{"compound": "Ag1 In1 Zn6", "space_group": "Pmm2, no. 25", "method": "r2SCAN", "optical absorption per unit volume of a small spherical particle in water between 400 and 700 nm [μm²/μm³]": 4.7, "optical absorption per unit volume of a small spherical particle in water between 700 and 1350 nm [μm²/μm³]": 1.9}
{"compound": "Ge1 Pd8 Sb2", "space_group": "Immm, no. 71", "method": "r2SCAN", "optical absorption per unit volume of a small spherical particle in water between 400 and 700 nm [μm²/μm³]": 19, "optical absorption per unit volume of a small spherical particle in water between 700 and 1350 nm [μm²/μm³]": 4.4}
{"compound": "CuNb2Se4", "space_group": "P3m1", "method": "r²SCAN+rVV10", "optical absorption per unit volume of a small spherical particle in water between 400 and 700 nm [μm²/μm³]": 8.0, "optical absorption per unit volume of a small spherical particle in water between 700 and 1350 nm [μm²/μm³]": 1.8}
{"compound": "Ba1 Bi3", "space_group": "C2/m, no. 12", "method": "r²SCAN+rVV10", "optical absorption per unit volume of a small spherical particle in water between 400 and 700 nm [μm²/μm³]": 13, "optical absorption per unit volume of a small spherical particle in water between 700 and 1350 nm [μm²/μm³]": 3.5}
{"compound": "Ru1 Te2 Zr6", "space_group": "P-62m, no. 189", "method": "r2SCAN", "optical absorption per unit volume of a small spherical particle in water between 400 and 700 nm [μm²/μm³]": 14, "optical absorption per unit volume of a small spherical particle in water between 700 and 1350 nm [μm²/μm³]": 4.2}
{"compound": "Ba3 Rh2 Sn3", "space_group": "Cmcm, no. 63", "method": "r2SCAN", "optical absorption per unit volume of a small spherical particle in water between 400 and 700 nm [μm²/μm³]": 25, "optical absorption per unit volume of a small spherical particle in water between 700 and 1350 nm [μm²/μm³]": 8.2}
{"compound": "Cu1 Pt3 Ta1", "space_group": "C2/c, no. 15", "method": "r2SCAN", "optical absorption per unit volume of a small spherical particle in water between 400 and 700 nm [μm²/μm³]": 11, "optical absorption per unit volume of a small spherical particle in water between 700 and 1350 nm [μm²/μm³]": 4.4}
{"compound": "Ba1 Pd2 Zn3", "space_group": "Cmcm, no. 63", "method": "r2SCAN", "optical absorption per unit volume of a small spherical particle in water between 400 and 700 nm [μm²/μm³]": 23, "optical absorption per unit volume of a small spherical particle in water between 700 and 1350 nm [μm²/μm³]": 5.6}
{"compound": "Al4 La2 Pt3 Sc1", "space_group": "P-4m2, no. 115", "method": "r2SCAN", "optical absorption per unit volume of a small spherical particle in water between 400 and 700 nm [μm²/μm³]": 22, "optical absorption per unit volume of a small spherical particle in water between 700 and 1350 nm [μm²/μm³]": 6.0}
{"compound": "Pt1 Te1", "space_group": "R-3m, no. 166", "method": "r²SCAN+rVV10", "optical absorption per unit volume of a small spherical particle in water between 400 and 700 nm [μm²/μm³]": 18, "optical absorption per unit volume of a small spherical particle in water between 700 and 1350 nm [μm²/μm³]": 5.7}
{"compound": "P3 Si1 Zr2", "space_group": "P-4m2, no. 115", "method": "r2SCAN", "optical absorption per unit volume of a small spherical particle in water between 400 and 700 nm [μm²/μm³]": 9.9, "optical absorption per unit volume of a small spherical particle in water between 700 and 1350 nm [μm²/μm³]": 5.4}
{"compound": "Ca5 Ga2 Ge5", "space_group": "C2/m, no. 12", "method": "r2SCAN", "optical absorption per unit volume of a small spherical particle in water between 400 and 700 nm [μm²/μm³]": 17, "optical absorption per unit volume of a small spherical particle in water between 700 and 1350 nm [μm²/μm³]": 5.8}
{"compound": "Ga1 Ir2 La1 Sn1", "space_group": "P4/nmm, no. 129", "method": "r2SCAN", "optical absorption per unit volume of a small spherical particle in water between 400 and 700 nm [μm²/μm³]": 16, "optical absorption per unit volume of a small spherical particle in water between 700 and 1350 nm [μm²/μm³]": 5.6}
{"compound": "Mn1 Ta1 Ti1", "space_group": "Imma, no. 74", "method": "r2SCAN", "optical absorption per unit volume of a small spherical particle in water between 400 and 700 nm [μm²/μm³]": 11, "optical absorption per unit volume of a small spherical particle in water between 700 and 1350 nm [μm²/μm³]": 3.5}
{"compound": "Ba1 Li1 Te2", "space_group": "P4/nmm, no. 129", "method": "r²SCAN+rVV10", "optical absorption per unit volume of a small spherical particle in water between 400 and 700 nm [μm²/μm³]": 13, "optical absorption per unit volume of a small spherical particle in water between 700 and 1350 nm [μm²/μm³]": 23}
{"compound": "Ag5 Ba1 Cd1", "space_group": "I-4m2, no. 119", "method": "r2SCAN", "optical absorption per unit volume of a small spherical particle in water between 400 and 700 nm [μm²/μm³]": 34, "optical absorption per unit volume of a small spherical particle in water between 700 and 1350 nm [μm²/μm³]": 3.9}
{"compound": "Sc5IrZn4", "space_group": "P4/mmm", "method": "r2SCAN", "optical absorption per unit volume of a small spherical particle in water between 400 and 700 nm [μm²/μm³]": 19, "optical absorption per unit volume of a small spherical particle in water between 700 and 1350 nm [μm²/μm³]": 8.0}
{"compound": "Ir4 Rh1", "space_group": "I4/m, no. 87", "method": "r2SCAN", "optical absorption per unit volume of a small spherical particle in water between 400 and 700 nm [μm²/μm³]": 6.7, "optical absorption per unit volume of a small spherical particle in water between 700 and 1350 nm [μm²/μm³]": 1.8}
{"compound": "Pd1 Rh1 Se4", "space_group": "P2/m, no. 10", "method": "r²SCAN+rVV10", "optical absorption per unit volume of a small spherical particle in water between 400 and 700 nm [μm²/μm³]": 14, "optical absorption per unit volume of a small spherical particle in water between 700 and 1350 nm [μm²/μm³]": 4.5}
{"compound": "Nb12 Pt3 Rh1", "space_group": "Pmmm, no. 47", "method": "r2SCAN", "optical absorption per unit volume of a small spherical particle in water between 400 and 700 nm [μm²/μm³]": 9.3, "optical absorption per unit volume of a small spherical particle in water between 700 and 1350 nm [μm²/μm³]": 2.8}
{"compound": "La4GaSe3", "space_group": "Pm-3m", "method": "r²SCAN+rVV10", "optical absorption per unit volume of a small spherical particle in water between 400 and 700 nm [μm²/μm³]": 26, "optical absorption per unit volume of a small spherical particle in water between 700 and 1350 nm [μm²/μm³]": 11}
{"compound": "Tm15S22", "space_group": "C2/m", "method": "r2SCAN", "optical absorption per unit volume of a small spherical particle in water between 400 and 700 nm [μm²/μm³]": 1.2, "optical absorption per unit volume of a small spherical particle in water between 700 and 1350 nm [μm²/μm³]": 1.4}
{"compound": "Pt1 Rh2 Zn3 Zr3", "space_group": "P-62m, no. 189", "method": "r2SCAN", "optical absorption per unit volume of a small spherical particle in water between 400 and 700 nm [μm²/μm³]": 13, "optical absorption per unit volume of a small spherical particle in water between 700 and 1350 nm [μm²/μm³]": 5.7}
{"compound": "Ag3 Pt2 Zn4", "space_group": "C2/m, no. 12", "method": "r2SCAN", "optical absorption per unit volume of a small spherical particle in water between 400 and 700 nm [μm²/μm³]": 30, "optical absorption per unit volume of a small spherical particle in water between 700 and 1350 nm [μm²/μm³]": 2.6}
{"compound": "Co2 Sb2 Y1", "space_group": "I4/mmm, no. 139", "method": "r2SCAN", "optical absorption per unit volume of a small spherical particle in water between 400 and 700 nm [μm²/μm³]": 16, "optical absorption per unit volume of a small spherical particle in water between 700 and 1350 nm [μm²/μm³]": 6.6}
{"compound": "Au8In2Ga", "space_group": "Immm", "method": "r2SCAN", "optical absorption per unit volume of a small spherical particle in water between 400 and 700 nm [μm²/μm³]": 18, "optical absorption per unit volume of a small spherical particle in water between 700 and 1350 nm [μm²/μm³]": 3.3}
{"compound": "Cu2Au4ZnIn", "space_group": "R-3m", "method": "r2SCAN", "optical absorption per unit volume of a small spherical particle in water between 400 and 700 nm [μm²/μm³]": 23, "optical absorption per unit volume of a small spherical particle in water between 700 and 1350 nm [μm²/μm³]": 0.93}
{"compound": "Au1 Sr2 Zn2", "space_group": "C2/m, no. 12", "method": "r2SCAN", "optical absorption per unit volume of a small spherical particle in water between 400 and 700 nm [μm²/μm³]": 36, "optical absorption per unit volume of a small spherical particle in water between 700 and 1350 nm [μm²/μm³]": 5.1}
{"compound": "Hf3 Pd1", "space_group": "Cmcm, no. 63", "method": "r2SCAN", "optical absorption per unit volume of a small spherical particle in water between 400 and 700 nm [μm²/μm³]": 14, "optical absorption per unit volume of a small spherical particle in water between 700 and 1350 nm [μm²/μm³]": 4.1}
{"compound": "Al11 Y1", "space_group": "I4_1/amd, no. 141", "method": "r2SCAN", "optical absorption per unit volume of a small spherical particle in water between 400 and 700 nm [μm²/μm³]": 4.6, "optical absorption per unit volume of a small spherical particle in water between 700 and 1350 nm [μm²/μm³]": 1.1}
{"compound": "Ca1 Cu1 Ge2 Mg1", "space_group": "I-4m2, no. 119", "method": "r2SCAN", "optical absorption per unit volume of a small spherical particle in water between 400 and 700 nm [μm²/μm³]": 13, "optical absorption per unit volume of a small spherical particle in water between 700 and 1350 nm [μm²/μm³]": 9.8}
{"compound": "Au2 La5 Pd1", "space_group": "Pbam, no. 55", "method": "r2SCAN", "optical absorption per unit volume of a small spherical particle in water between 400 and 700 nm [μm²/μm³]": 26, "optical absorption per unit volume of a small spherical particle in water between 700 and 1350 nm [μm²/μm³]": 4.8}